formula, space group, case, functional, remark, result
Si, -, "Mg at an interstitial site, in its lowest form at each charge", DD-r2SCAN, -, "one third of the trace of the isotropic elastic dipole tensor, Tr(P)/3, in the +2 charge state with the Fermi energy at the valence-band edge (positive if the defect expands the lattice) 8.5 eV"
the gas-phase dissociative electron attachment e⁻ + Ru(C2Me2)(CO)4 → Ru(CO)4⁻ + MeC≡CMe, -, C2Me2: 2-butyne, r2SCAN-D4//ωB97X-D3(BJ), not checked against measurements, 0 K thermochemical threshold energy -1.00 eV
amorphous InGaZnO4, -, "Zn atom (neighbours O at 1.95, 1.99, 1.99 and 2.22 Å; nearest metal Ga at 3.03 Å; 2.03 Å from the defect) at an O vacancy (charge +1; the missing O was bonded to 1 In, 1 Ga and 2 Zn; nearest metals Ga at 1.9 Å, Zn at 2.0 Å, In at 2.5 Å, Zn at 2.6 Å and Zn at 3.3 Å)", DFT-r2SCAN, not checked against measurements; a learned potential made the glass; it may ionize in a larger cell; the isotropic part lacks core polarization; this form is never the stable one in HSE06, isotropic ⁶⁷Zn hyperfine coupling constant 68.2 MHz; principal value of A(⁶⁷Zn) with the smallest magnitude 64.4 MHz; intermediate-magnitude ⁶⁷Zn A-tensor principal component 65.0 MHz; zinc-67 principal hyperfine parameter A of largest magnitude 75.2 MHz
oxygen interstitial embedded in the layer of an unsupported 2H-MoSe₂ monolayer, -, -, r2SCAN+rVV10, not checked against measurements, binding energy of the free neutral atom to the sheet (positive if bound) 2.77 eV
clean (110) facet of Mo, -, "reaction GaMe3 → C3H8Ga* + H* (by C-H scission; GaMe3 = trimethylgallium), 1.12 nm² cell, gas at 10 Pa", transition-state theory on optB88-vdW//r2SCAN+rVV10, "r2SCAN+rVV10 missed its lab check on sticking probabilities; a lower, reacted state exists; assumes that the H is carried off; with estimated vibrations", "log10 of the net rate per site in s⁻¹ at 150 °C, for this reaction in the absence of competing ones 4.4; log10 of the net rate per site in s⁻¹ at 250 °C, for this reaction in the absence of competing ones 4.3; log10 of the net rate per site in s⁻¹ at 350 °C, for this reaction in the absence of competing ones 4.3; log10 of the net rate per site in s⁻¹ at 450 °C, for this reaction in the absence of competing ones 4.3"
"the aqueous conversion of [Ga(CH3N5)2(OH)2(H2O)2]⁺ (octahedral, singlet, ligand bound by 2 ring N, protonated at ring N ×2) to [Ga(CH3N5)2(OH)2(H2O)]⁺ (trigonal bipyramidal, singlet, ligand bound by 2 ring N, protonated at ring N ×2)", -, "balanced by liquid water; ligand, in any protonation state: 5-aminotetrazolate", ωB97M-V/SMD//B3LYP-D4 with no outer waters, not checked against measurements, standard Gibbs energy change at 25 °C -3.3 kJ mol⁻¹
pristine TiN(100) against an amorphous SiO₂ surface carrying 4.1 OH groups per nm², -, "initial uptake of tricarbonyl(1,3-cyclohexadiene)ruthenium after the inhibitor pyridine (100 Pa; a full layer wherever it stays), precursor at 10 Pa", transition-state theory on optB88-vdW//r2SCAN+rVV10 (no better than guessing on published processes), "r2SCAN+rVV10 missed its lab check on sticking probabilities; first steps on ideal surfaces, not a film's selectivity; one patch of a glass that a learned potential made; the limits are for a further step that takes 1 s or no time; the slab has a lower form; this approach missed its lab check on selectivity; uptake on SiO2 may be too low; uptake on TiN(100) is rough", lower limit of log10 of the uptake rate on TiN(100) over that on SiO₂ at 150 °C -27.9; lower limit of log10 of the uptake rate on TiN(100) over that on SiO₂ at 250 °C -25.2; lower limit of log10 of the uptake rate on TiN(100) over that on SiO₂ at 350 °C -23.3; upper limit of the base-10 logarithm of the uptake rate on TiN(100) relative to SiO₂ at 150 °C -14.9; upper limit of the base-10 logarithm of the uptake rate on TiN(100) relative to SiO₂ at 250 °C -10.7; upper limit of the base-10 logarithm of the uptake rate on TiN(100) relative to SiO₂ at 350 °C -9.3
elementary step CH₃CO* + * → CH₃* + CO* on Ru(0001), -, -, rev-vdW-DF2, -, "C···C distance in the TS, breaking bond 1.91 Å; rigid-slab imaginary frequency at the first-order saddle point, given as a positive number 444 cm⁻¹; transition-state net Bader charge of the adsorbate -0.61 e; ZPE correction to Ea,fwd -0.09 eV"
the reaction AlH(CH3)I* → Al(CH3)I* + H* on Al-terminated Al3Ta(110), -, -, harmonic transition-state theory on RPBE//rev-vdW-DF2, -, log10 kf(200 °C) in s⁻¹ 7.2; log10 kf(300 °C) in s⁻¹ 8.4; log10 kf(400 °C) in s⁻¹ 9.2; log10 of the reactive sticking coefficient at 300 °C 0.0
amorphous Si₃N₄ with 4.3×10¹⁴ cm⁻² NH₂ and 4.3×10¹⁴ cm⁻² NH, -, "reaction C6H5S* + H* → PhSH at a full inhibitor layer of benzenethiol (bound by PhSH + NH2* → C6H5S* + NH3; 3.4 per nm²), 1.16 nm² cell", transition-state theory on ωB97M-V//r2SCAN+rVV10, "r2SCAN+rVV10 missed its lab check on layers' densities and losses; from a constrained structure, not a true saddle; its edge-sharing tetrahedra may be unusually reactive; one patch of a glass that a learned potential made; the loss may only thin the layer; the slab has a lower form; with estimated vibrations", "log10 of the net rate per site in s⁻¹ at 150 °C, for this reaction in the absence of competing ones -26.4; log10 of the net rate per site in s⁻¹ at 250 °C, for this reaction in the absence of competing ones -17.8; log10 of the net rate per site in s⁻¹ at 350 °C, for this reaction in the absence of competing ones -12.0; log10 of the net rate per site in s⁻¹ at 450 °C, for this reaction in the absence of competing ones -7.9"
tetragonal SrNb₄O₆, "P4/mmm, #123", r2SCAN structure, DFT-r2SCAN, -, average Fermi velocity 4.99 ×10⁵ m/s
perovskite-type SrTiO₃ incorporating 1 In on the Ti sublattice and 1 H in the interstices per 8 formula units, -, "lowest arrangement found, stress-free, space group P1", r2SCAN+rVV10, not checked against measurements, maximum atomic displacement of O relative to its ideal position 0.63 Å; mean distance between hydrogen and its coordinating neighbours 0.990 Å; length of the shortest bond to any hydrogen atom 0.990 Å; effective number of neighbours coordinating hydrogen 1